Computed values

Q: What does r2SCAN+rVV10 give for CuAu-ordered Ga2SbAs [P-4m2]?
A: The ab-plane hole mass is 0.25 m_0 and the hole effective mass along the c axis is 0.31 m_0.